Simulation summary

Calculations on thallium lead iodide [Cmcm] with r2SCAN with spin–orbit coupling yield a spin-orbit-induced spin splitting in the valence band of 0.00 meV, a VB spin-splitting coefficient α of 0.00 eV Å, a spin splitting of the conduction band of 0.00 meV and a conduction-band spin-splitting coefficient α of 0.00 eV Å.
With r2SCAN with spin–orbit coupling, we obtain for Fr2KScCl6 [Fm-3m] a spin-orbit-induced spin splitting in the valence band of 0.00 meV, a VB spin-splitting coefficient α of 0.00 eV Å, a spin splitting of the conduction band of 0.00 meV and a conduction-band spin-splitting coefficient α of 0.00 eV Å.
Calculations on TlHPO$_3$ [P2$_1$/c] with r2SCAN with spin–orbit coupling yield a spin-orbit-induced spin splitting in the valence band of 0.00 meV, a VB spin-splitting coefficient α of 0.00 eV Å, a spin splitting of the conduction band of 0.00 meV and a conduction-band spin-splitting coefficient α of 0.00 eV Å.
With r2SCAN with spin–orbit coupling, we obtain for BaAgTaSe$_4$ [P2$_1$/m] a spin-orbit-induced spin splitting in the valence band of 0.00 meV, a VB spin-splitting coefficient α of 0.00 eV Å, a spin splitting of the conduction band of 0.00 meV and a conduction-band spin-splitting coefficient α of 0.00 eV Å.